According to GGA-PBE, Mo2Ru3 (space group R-3m) (+2% biaxial strain in the (10-10) plane) has a N(E) within ~0.2 eV of EF of 1.228 states/eV per atom, an E_strain of 14.99 meV/atom and an average in-plane stress (σxx + σyy)/2 (tensile > 0) of 8.159 GPa.
At the SCAN level, AlB2-type HfB2 (+1.6% uniaxial strain along [0001], other dimensions held) shows a N(E) within ~0.2 eV of EF of 0.097 states/eV per atom, an E_strain of 3.083 meV/atom and a uniaxial stress (tension positive) of 7.196 GPa.
According to r²SCAN, CoPtSi4 (space group R-3m) (at 10 GPa) has a N(E) within ~0.2 eV of EF of 0.176 states/eV per atom.
According to GGA-PBE, NbWP2Cl2 (space group P-6m2) (on the lattice of WCrP2Cl2) has a N(E) within ~0.2 eV of EF of 0.518 states/eV per atom.
According to r2SCAN+rVV10, D022 VAl3 (space group I4/mmm) (+1.2% biaxial strain in the (001) plane) has a N(E) within ~0.2 eV of EF of 0.218 states/eV per atom, a mean Fermi speed of 1.998 10⁵ m/s, an E_strain of 4.079 meV/atom and an average in-plane stress (σxx + σyy)/2 (tensile > 0) of 3.752 GPa.
According to GGA-PBEsol, VAs2 (space group P6222) (on the lattice of VSi2) has a N(E) within ~0.2 eV of EF of 0.606 states/eV per atom.
According to DFT-LDA, NiPtFe2 (space group Pmmm) (+2.4% uniaxial strain along [010]) has a N(E) within ~0.2 eV of EF of 0.712 states/eV per atom, a mean Fermi speed of 3.757 10⁵ m/s, a degree of spin polarisation around EF of -31.12 % and a maximum local spin moment of 2.587 μB.
According to rev-vdW-DF2, MoVP2F2 (space group P-6m2) has a N(E) within ~0.2 eV of EF of 0.749 states/eV per atom, a degree of spin polarisation around EF of 36.28 % and a maximum local spin moment of 0.450 μB.
At the SCAN level, BiCuO2 (space group P4mm) shows a N(E) within ~0.2 eV of EF of 0.181 states/eV per atom and a mean Fermi speed of 5.360 10⁵ m/s.
According to r²SCAN, Zr2Nb3N5 (space group R-3m) (at 1.5 GPa) (remark: doubtful) has a N(E) within ~0.2 eV of EF of 0.444 states/eV per atom.
At the RPBE level, WMo3N4 (space group P-3m1) (+2% uniaxial strain along [1-100]) shows a N(E) within ~0.2 eV of EF of 0.434 states/eV per atom.
According to PW91, fluorite-type GeO2 (remark: doubtful) has a N(E) within ~0.2 eV of EF of 0.018 states/eV per atom.